compound  system  method  remark  core-level Zr 3d5/2 binding energy (from the vacuum level of the adsorbate-free surface, calibrated to one measured line) [eV]
hydroxylated monoclinic ZrO2(-111), with 4.5 bridging OH per nm²  surface Zr atom (bonded to 6 O, and to C of the adsorbate; 1.6 Å below the adsorbate-free surface's top heavy atom) beside the adsorbed product of the step OH* + aniline → NHPh* + H2O, coverage 0.75 per nm²  HSE06 ΔSCF on r2SCAN+rVV10 geometries  its lab check passed, but had no case like this; its calibration, in a metal, may not carry over; the product may have lower forms; less sure for a transition metal in a compound  185.76